Computed values

Task: estimate the r2SCAN with hybrid band edges result for the 4H-SiC/Ca2Ta2O7 interface (remark: a learned potential made the glass).
Answer: valence-band offset ΔEv (barrier for holes) 2.94 eV

Task: estimate the r2SCAN with HSE06 band edges result for Sc3Ir on Al2O3 (remark: a learned potential made the glass; doubtful).
Answer: φBp 4.95 eV